Q: What does r2SCAN give for Pd12GaSb3 (space group P4/mmm)?
A: The ε′(633 nm) is -4.2 and the imaginary part of the dielectric function at 633 nm is 35.

Task: estimate the r2SCAN result for Co4Ni15Ga (space group P4/mmm, no. 123).
Answer: number of electrons in occupied 3d states per Co atom 7.7, band center ε_3d − EF of occupied Co states -2.90 eV, number of electrons in occupied 3d states per Ni atom 8.8, band center ε_3d − EF of occupied Ni states -2.41 eV, number of electrons in occupied 4s states per Ga atom 1.3 and band center ε_4s − EF of occupied Ga states -7.73 eV

Q: What does r²SCAN+SOC give for K2AcIO6 (space group Fm-3m, no. 225)?
A: The valence-band split-off energy is 0.018 eV, the spin-splitting energy ΔE (VB) is 0.00 meV, the VB spin-splitting coefficient α is 0.00 eV Å, the SOC-induced conduction-band spin splitting is 0.00 meV and the spin-splitting coefficient α for conduction electrons is 0.00 eV Å.

Task: estimate the r2SCAN result for LaNi2Ga (space group R-3m, no. 166).
Answer: optical reflectivity R at 450 nm 52 %, optical reflectivity R at 550 nm 54 %, optical reflectivity R at 633 nm 57 % and optical reflectivity R at 650 nm 57 %

Task: estimate the r2SCAN result for Ni3Te4 (space group C2/m, no. 12).
Answer: product of resistivity and electron mean free path along the least favourable axis 18.1 ×10⁻¹⁶ Ω m²

Task: estimate the r2SCAN result for Mg3RhIn4 (space group I4/mmm, no. 139).
Answer: cell volume per atom 20.3 Å^3/atom

Task: estimate the r²SCAN shifted to the HSE06 gap result for Mg4ReN5 (space group I4, no. 79).
Answer: calculated excess of the optical onset over the energy gap 0.15 eV, threshold energy for direct absorption of 10 per micrometer 2.50 eV, coefficient of direct absorption for 589 nm light 0.00 per μm and ideal PCE at 0.5 μm absorber thickness (direct transitions only) 14.3 %

Q: What does r2SCAN give for NiRh5Al6 (space group Immm, no. 71)?
A: The magnetic moment is 0.04 Bohr magnetons per atom.

Q: What does r²SCAN+rVV10 shifted to the HSE06 gap give for C14H10BrF3O4 (space group P-1)?
A: The n∞ is 1.76, the high-frequency dielectric constant is 3.09, the real refractive index (589 nm) is 1.82, the static electronic birefringence is 0.421, the birefringence at a wavelength of 589 nm is 0.522 and the Abbe value is 14.

Task: estimate the r2SCAN result for Ti8CrGa2 (space group Immm).
Answer: magnetic moment 0.00 Bohr magnetons per atom

Task: estimate the r2SCAN result for LaMg4Pd2 (space group P42/mnm, no. 136).
Answer: avg. Bader vol. (La) 25.2 Å3, avg. Bader vol. (Mg) 8.2 Å3 and avg. Bader vol. (Pd) 45.7 Å3

Task: estimate the GW (G0W0@r²SCAN) result for PbZrO3 (space group Amm2, no. 38).
Answer: calculated Eg^dir 4.27 eV, Z_VBM 0.77, CBM quasiparticle weight Z 0.83, calculated fundamental gap including spin–orbit effects 3.72 eV and calculated minimum direct band gap with spin-orbit coupling 4.00 eV